Calculated properties

PBEsol predicts that a neutral C vacancy (site 1 of 3) in Si$_2$CGe (space group P3m1) (36-atom supercell) has an average outward breathing displacement of the defect's nearest neighbours of -0.225 Å and a maximum displacement of a host atom from its unrelaxed position of 1.369 Å. PBE predicts that a neutral Al vacancy (site 2 of 3) in GaAl6BP8 (space group P-42m) (32-atom cell) has an average outward breathing displacement of the defect's nearest neighbours of -0.149 Å and a maximum displacement of a host atom from its unrelaxed position of 0.150 Å.